compound; space group; case; method; computed direct band gap [eV]
AlB₇N₈; #44; under an applied pressure of 8 GPa; GFN1-xTB (tight binding); 1.117